DFT results

Crystal & Symmetry & Method & Remark & Result & experiment \\
\hline
Pu$_{5}$AgHg$_{2}$ & I4/mcm, tetragonal & r2SCAN meta-GGA & the magnetic order is undecided & maximum atomic magnetic moment μ$_{max}$ 5.42 μB; magnetic polarization J 0.00 T; absolute spin polarisation at the Fermi level 0.00 %; energetic preference for ferromagnetism over the lowest-lying alternative ordering -1 meV per magnetic atom & - \\
(111) FrK$_{2}$As surface & Fm-3m, cubic & r2SCAN meta-GGA & - & valence band maximum below the vacuum level 1.75 eV & - \\
Hg$_{3}$O$_{2}$(TeO$_{3}$) & P6$_{3}$mc, hexagonal & r2SCAN+rVV10 & - & net magnetization 0.00 Bohr magnetons per atom & - \\
VCoPd$_{5}$Te$_{2}$ & I4mm, tetragonal & r2SCAN meta-GGA & - & volume 17.8 A^3/atom & - \\
LiAl4BO8 & F-43m & r2SCAN meta-GGA & - & theoretical band gap E$_{g}$ 4.73 eV & - \\
Ta$_{5}$B$_{2}$As & I4/mcm, tetragonal & r2SCAN meta-GGA & - & bulk modulus 255 GPa & - \\
ZnGa$_{2}$S$_{4}$ & Fd-3m, cubic & r2SCAN meta-GGA & - & formation energy from the elements -0.77 eV atom⁻¹ & - \\
Cs$_{5}$ZrTiF$_{13}$ & P3m1, trigonal & HSE06 hybrid DFT & - & theoretical band gap E$_{g}$ 4.71 eV & - \\
K$_{8}$Ag$_{2}$MoS$_{8}$ & C2, monoclinic & r2SCAN meta-GGA & - & bulk modulus 16 GPa & - \\
Mn$_{4}$Ir$_{3}$Al$_{4}$ & P4/mmm, tetragonal & r2SCAN meta-GGA & - & formation energy from the elements -0.64 eV atom⁻¹ & - \\
VTlH & Pmmn, orthorhombic & r2SCAN meta-GGA & - & maximum atomic magnetic moment μ$_{max}$ 1.52 μB; magnetic polarization J 0.00 T; absolute spin polarisation at the Fermi level 0.00 % & - \\
CuFeScIrO$_{5}$ & P3m1, trigonal & r2SCAN meta-GGA & - & maximum atomic magnetic moment μ$_{max}$ 3.57 μB; magnetic polarization J 0.00 T; energetic preference for ferromagnetism over the lowest-lying alternative ordering -260.7 meV per magnetic atom & - \\
(103) MnNi$_{2}$ surface & I4/mmm, tetragonal & r2SCAN meta-GGA & - & γ$_{surf}$ 2.04 J/m^2 & - \\
Ca$_{3}$FeO$_{4}$ & Pmmm, orthorhombic & HSE06 hybrid DFT & - & theoretical band gap E$_{g}$ 2.19 eV & - \\
RuOs$_{2}$Ir & Amm2, orthorhombic & r2SCAN meta-GGA & - & calculated density 20.10 g/cc; atomization energy per atom 7.45 eV atom⁻¹; DOS at the Fermi level 0.597 per eV per atom & - \\
Ti$_{2}$OSe$_{2}$ & P-1, triclinic & r2SCAN+rVV10 & - & calculated density 5.09 g/cc; formation energy with respect to competing phases 87 meV atom⁻¹; atomization energy per atom 5.53 eV atom⁻¹; DOS at the Fermi level 0.27 per eV per atom & - \\
CoGa2VTe6 & P-3m1 & HSE06+D3 & - & calculated density 6.44 g/cc & - \\
(110) Cr$_{2}$Mn$_{3}$ surface & I4/mmm, tetragonal & r2SCAN+rVV10 & - & γ$_{surf}$ 1.99 J/m^2 & - \\
Li$_{2}$PdH$_{2}$ & I4/mmm, tetragonal & r2SCAN meta-GGA & - & H$_{2}$ release energy 1.11 eV per molecule; mass loss as H$_{2}$ in the first decomposition step 0.82 % & - \\
FeMoF$_{6}$ & P2/c, monoclinic & r2SCAN+U & - & net magnetization 0.00 Bohr magnetons per atom & - \\
CuSn$_{2}$Bi$_{3}$ & P4bm, tetragonal & r2SCAN+rVV10 & - & formation energy from the elements 0.10 eV atom⁻¹ & - \\
Ni$_{2}$PdSnO$_{5}$ & Pm, monoclinic & r2SCAN+U+rVV10 & - & formation energy from the elements -1.29 eV atom⁻¹ & - \\
CdGeN$_{2}$ & Pna2$_{1}$, orthorhombic & HSE06 hybrid DFT & - & theoretical band gap E$_{g}$ 2.26 eV & - \\
(210) Zr$_{3}$FeCo$_{8}$Al$_{4}$ surface & Pm-3m, cubic & r2SCAN meta-GGA & - & γ$_{surf}$ 2.47 J/m^2 & - \\
Tl$_{2}$HgCd$_{3}$Te$_{5}$ & Cm, monoclinic & r2SCAN+rVV10 & - & direction-averaged CLTE at room temperature (full QHA with r2SCAN) 11.4 ppm/K; fraction of the positive contribution to thermal expansion canceled by modes with negative Grüneisen parameters at room temperature (r2SCAN) 14 % & - \\
BaSrYTaO$_{6}$ & R3, rhombohedral & r2SCAN meta-GGA & - & net magnetization 0.00 Bohr magnetons per atom & - \\
BaB$_{3}$C$_{2}$N & C2, monoclinic & diffusion Monte Carlo on cohesion (with LDA's fixed nodes) & - & diffusion Monte Carlo cohesive energy 6.38 eV atom⁻¹ & - \\
Sr4O3 & R-3m & r2SCAN meta-GGA & - & formation energy from the elements -2.45 eV atom⁻¹ & - \\
Nb2AlC MAX phase & P63/mmc & r2SCAN meta-GGA & - & calculated density 6.41 g/cc; formation energy with respect to competing phases 1 meV atom⁻¹; atomization energy per atom 6.61 eV atom⁻¹; DOS at the Fermi level 0.39 per eV per atom & density 6.5 g/cm³ (theoretical density from lattice parameters) \\
WRu40Si39 & I4/m & r2SCAN meta-GGA & - & volume 12.5 A^3/atom & - \\
BiMoSbSe5 & P1 & r2SCAN+rVV10 & - & formation energy from the elements -0.44 eV atom⁻¹ & - \\
BaCdInBi$_{2}$ & R-3m, rhombohedral & HSE06 with spin-orbit coupling & - & HSE06 separation of the Weyl nodes closest to the Fermi level 0.00 Å⁻¹; log10 of the conduction electron concentration in cm⁻³ at room temperature (HSE06) 19.3 & - \\